We ran r²SCAN on orthorhombic Sc5Pd6Ga [Immm] and found that its distance between the nearest scandium and palladium atoms is 2.77 Å and its distance between the nearest palladium and gallium atoms is 2.81 Å.
We ran r²SCAN on Hf4AlC2Bi [P-6m2] and found that its volume-specific absorption cross-section σ_abs/V of a small sphere in H₂O (400–700 nm) is 18 μm²/μm³ and its volume-specific absorption cross-section σ_abs/V of a small sphere in H₂O (700–1350 nm) is 5.4 μm²/μm³.
We ran HSE06 on Li2Pd(SO4)2 [P-1] and found that its theoretical minimum direct band gap is 3.68 eV and its bandgap calculated with spin–orbit coupling (SOC) is 3.64 eV.
We ran r²SCAN on Sc2HfSe4 [C2/m] and found that its volume is 23.0 Å³ per atom.
When MgCoSnF6 [P312] is calculated with r2SCAN+U, the average Mg Bader charge is 1.79 e, the average Co Bader charge is 1.54 e, the average Sn Bader charge is 1.71 e and the average F Bader charge is -0.84 e.
When hexagonal Pt6AgAuB2 [P6/mmm] is calculated with r²SCAN, the hyperbolic bandwidth is 0.00 eV and the average interband ε₂ between 800 and 2500 nm is 36.
When Tl-1212 TlBa2YCu2O7 is calculated with r2SCAN+U, the volume is 14.3 Å³ per atom.
When cubic Ba2CaAsO6 [Fm-3m] is calculated with r²SCAN, the elastic shear modulus is 63.3 GPa, the Young's modulus is 162 GPa, the Poisson ratio is 0.28, the density is 5.75 g/cc, the B is 122 GPa and the universal elastic anisotropy index is 0.08.
We ran r²SCAN on CaZn(SO4)2 [C2/m] and found that its volume is 12.3 Å³ per atom.
We ran r²SCAN on rhombohedral Li4Sn3S8 [R-3m] and found that its theoretical energy gap is 1.29 eV.
When cubic Cu3MnSe4 [P-43m] is calculated with r²SCAN, the Cu 3d orbital occupancy per atom is 9.6, the occupied Cu 3d band center relative to the Fermi level is -2.61 eV, the Mn 3d orbital occupancy per atom is 5.6, the occupied Mn 3d band center relative to the Fermi level is -2.90 eV, the Se 4p orbital occupancy per atom is 4.7 and the occupied Se 4p band center relative to the Fermi level is -3.40 eV.
We ran r2SCAN+rVV10 on monoclinic Nb2SiTe4 [P2/m] and found that its average interband ε₂ between 800 and 2500 nm is 9.1.
When monoclinic LaIrIn [C2/m] is calculated with r²SCAN, the density of states at the Fermi energy including spin-orbit interaction is 0.40 per eV per atom.
When orthorhombic Rb3Ca2Br3Cl4 [Immm] is calculated with r2SCAN+rVV10, the formation enthalpy is -2.37 eV/atom.
When ThRu [Cmcm] is calculated with r²SCAN, the ε″ (interband, 0.5 eV) is 81, the ε″ (interband, 0.75 eV) is 66, the ε″ (interband, 1 eV) is 50, the ε″ (interband, 1.25 eV) is 41, the ε″ (interband, 1.5 eV) is 34 and the ε″ (interband, 2 eV) is 27.
We ran r2SCAN+rVV10 on trigonal RbSrYCl6 [P-31c] and found that its basal-plane hole effective mass is 23 m₀ and its effective mass of holes in the c direction is 4.4 m₀.
When MoRh4Ir [Cmmm] is calculated with r²SCAN, the C44 is 193 GPa, the C55 is 224 GPa and the C66 is 192 GPa.
When orthorhombic Nb3W2Mo3 [Immm] is calculated with r²SCAN, the Re ε_r at 633 nm wavelength is -3.7 and the imaginary part of the relative permittivity at 633 nm is 26.
When hexagonal V4GaPN2 [P-6m2] is calculated with r²SCAN, the C11 is 319 GPa, the C12 is 102 GPa, the C13 is 134 GPa, the C33 is 307 GPa and the C44 is 141 GPa.
We ran r²SCAN on tetragonal Mg2Pt9Sn [P4/mmm] and found that its Mg-site V_zz is -0.03 ×10²¹ V/m², its Sn-site V_zz is 2.54 ×10²¹ V/m² and its EFG asymmetry parameter η at the Sn site is 0.00.
We ran r²SCAN on Ba3As2O6 [P-1] and found that its C44 is 28.3 GPa, its C55 is 19.8 GPa, its C66 is 28.9 GPa, its C14 is -4.0 GPa, its C15 is 1.4 GPa and its C16 is 3.2 GPa.
We ran r²SCAN on triclinic BaAlSi5O2N7 [P1] and found that its Ba-site V_zz is -5.65 ×10²¹ V/m², its EFG asymmetry parameter η at the Ba site is 0.05, its magnitude of C_Q(Ba) is 32.3 MHz, its highest-frequency Ba NQR line is 16.1 MHz, its Al-site V_zz is 0.57 ×10²¹ V/m² and its EFG asymmetry parameter η at the Al site is 0.86.
We ran r2SCAN+rVV10 on triclinic C16H28Cl6MnN4 [P-1] and found that its C44 is 10.4 GPa, its C55 is 13.6 GPa, its C66 is 6.7 GPa, its C14 is 1.5 GPa, its C15 is 6.4 GPa and its C16 is 0.7 GPa.
When V3Pd [Cmmm] is calculated with r²SCAN, the avg. Bader vol. (V) is 12.7 Å3 and the avg. Bader vol. (Pd) is 17.1 Å3.
We ran r²SCAN on Sc4Pt2ZnGa [R-3m] and found that its bare Drude plasma energy is 4.39 eV, its lowest plasmon energy ħω_pl is 13.46 eV, its −ε′/ε″ (633 nm) is 0.01, its solar absorptance at zero transmittance is 45 %, its luminous transmittance of a 10 nm thick film is 50 % and its hyperbolic bandwidth is 0.00 eV.
When triclinic C3H6N8Na2O4 [P-1] is calculated with r2SCAN+rVV10, the hole effective mass along a direction 10° from [011] is 7.1 m₀ and the hole effective mass along a direction 8° from [01−1] is 28 m₀.
We ran r2SCAN+rVV10 shifted to the HSE06 gap on monoclinic C16H12N6O6 [P21/c] and found that its theoretical excess of the optical onset over the energy gap is 0.07 eV, its direct absorption edge (α = 10 μm⁻¹) is 3.12 eV, its direct absorption coefficient at 589 nm is 0.00 per μm and its ideal solar conversion efficiency of a 0.5 micron thick PV cell without phonon-assisted absorption is 12.3 %.
When cubic Ti6In2H [Fm-3m] is calculated with r²SCAN, the Ti-3d N(E_F) per eV per Ti atom is 0.97, the In-5s N(E_F) per eV per In atom is 0.011, the In-5p N(E_F) per eV per In atom is 0.26 and the H-1s N(E_F) per eV per H atom is 0.004.
When tetragonal ZrZnGe2 [P4/nmm] is calculated with r²SCAN (remark: metallic, and in good metals electrons carry most of the heat), the electronic heat conductivity λ_e at 300 K by the Wiedemann–Franz–Lorenz law is 28 W/(m K), the B/G ratio is 1.56, the longitudinal sound velocity is 5.34 km s⁻¹, the shear wave velocity is 3.13 km s⁻¹, the average elastic wave velocity v_m is 3.47 km s⁻¹, the Debye characteristic temperature is 401 K and the minimum lattice thermal conductivity κ_min is 0.97 W/(m K).
When ScMgZnAl [F-43m] is calculated with r²SCAN, the ε″ (interband, 0.5 eV) is 119, the ε″ (interband, 0.75 eV) is 76, the ε″ (interband, 1 eV) is 33, the ε″ (interband, 1.25 eV) is 16, the ε″ (interband, 1.5 eV) is 15 and the ε″ (interband, 2 eV) is 15.
When tetragonal Pd6ZnSb [P4/mmm] is calculated with r²SCAN, the CIELAB lightness L* is 83, the a* value is 4, the b* value is 0.00 and the C*_ab is 4.
When Cs2RbK3H6 [C2/m] is calculated with r2SCAN+rVV10, the average electron effective mass is 0.58 m₀.